Simulation summary

gas-phase ligand exchange between RuCl2(CO)3 and Si2H6 to form RuHCl(CO)3 and SiH3SiH2Cl by ωB97X-D3(BJ) → r(Ru–Cl) of the reacting bond in the first reactant 2.31 Å, Ru–Cl Mayer bond order in the first reactant (reacting bond) 0.95, atomic charge of Ru in the first reactant from Hirshfeld population analysis 0.39 e, Si–H bond length (reacting bond, second reactant) 1.49 Å, MBO(Si–H) for the reacting bond in the second reactant 0.95, net atomic charge of the reacting Si in reactant 2 by Hirshfeld partitioning 0.2 e
transition state for the gas-phase silylation reaction RuCl2(CO)3 + Si2H6 → Ru(SiH3)Cl(CO)3 + SiH3Cl, singlet path by ωB97X-D3(BJ) → d(Ru–Cl) of the breaking bond 2.43 Å, order of the breaking ruthenium-chlorine bond from Mayer analysis 0.55, length of the Si-Si bond being cleaved 2.88 Å, Mayer bond order for the silicon–silicon bond being cleaved 0.22, Ru-Si distance (forming bond) 2.44 Å, Mayer bond order of the forming Ru-Si bond 0.75